DFT results

Fe2Co (I4/mmm); r2SCAN meta-GGA; ΔEf: -0.2 eV per atom
Sc₅InGa₂ (I4/mcm, No. 140); r2SCAN meta-GGA; ΔEf: -0.6 eV per atom
SmZn3 (Pnma); r2SCAN meta-GGA; ΔEf: -0.4 eV per atom
K₂Zn₂MnTe₄ (C2/m, No. 12); r2SCAN+rVV10; ΔEf: -0.8 eV per atom